Calculated properties

r²SCAN run on ordered Hf0.5Ti0.5Si in P21/c, #14, 2:2 superlattice finished: Ti–neighbour distance averaged over the 7 closest atoms = 2.669 angstrom, Hf–neighbour distance averaged over the 7 closest atoms = 2.709 angstrom
GGA-PBEsol run on Hf1 Pd1 Si4 Ti1 Zr1 in Pm, #6, 2:2 superlattice finished: Ti–neighbour distance averaged over the 7 closest atoms = 2.648 angstrom, Hf–neighbour distance averaged over the 7 closest atoms = 2.723 angstrom